Simulation summary

When atomic carbon on the cobalt/silicon-terminated (100) face of CoSi precovered with silicon at 15.4 atoms/nm² (simulation cell of 1.17 nm² in the surface plane) is calculated with rev-vdW-DF2 (remark: the surface itself rearranges), the shortest C–Si bond length between adsorbate and surface is 1.84 angstrom.
When CH3CH2CH2CH2 adsorbed on Ni/Si-terminated NiSi(111) is calculated with rev-vdW-DF2, the shortest C–Si bond length between adsorbate and surface is 1.91 angstrom and the longest carbon-carbon bond length in the adsorbate is 1.53 angstrom.
When CH$_3$CC on Si-terminated CoSi$_2$(111) is calculated with rev-vdW-DF2, the shortest C–Si bond length between adsorbate and surface is 1.79 angstrom, the shortest C–Co bond length between adsorbate and surface is 1.94 angstrom, the longest carbon-carbon bond length in the adsorbate is 1.51 angstrom and the r(C–H) within the adsorbate is 1.10 angstrom.
When CH2C adsorbed on Si-terminated tetragonal MoSi2(112) is calculated with rev-vdW-DF2 (remark: the surface itself rearranges), the shortest C–Si bond length between adsorbate and surface is 1.86 angstrom, the shortest C–Mo bond length between adsorbate and surface is 2.27 angstrom, the intra-adsorbate C–C bond length is 1.42 angstrom and the r(C–H) within the adsorbate is 1.10 angstrom.
When Ti(cyclo[CCHCHCHCH])(CH3)2Cp adsorbed on Si-terminated C49-TiSi2(021) (axes a < c < b) is calculated with rev-vdW-DF2, the shortest C–Si bond length between adsorbate and surface is 1.90 angstrom, the shortest C–Ti bond length between adsorbate and surface is 2.66 angstrom, the maximum Ti-C bond length within the adsorbate is 2.50 angstrom and the longest carbon-carbon bond length in the adsorbate is 1.45 angstrom.